Calculated properties

Mg5Se4S (Immm) | r2SCAN+rVV10 | formation enthalpy -1.51 eV/atom
VMo3Sb4O4F36 (P1) | r2SCAN+rVV10 (remark: the magnetic order is undecided) | maximum local magnetic moment 0.76 μB | saturation magnetization 0.02 T | energy gain of the FM state over the most stable alternative spin configuration 0.0 meV per magnetic atom